{"formula": "hexagonal Sc2BiP (10-11) surface", "sg": "#194", "xc": "r²SCAN+rVV10", "surface energy γ [J/m²]": 1.17}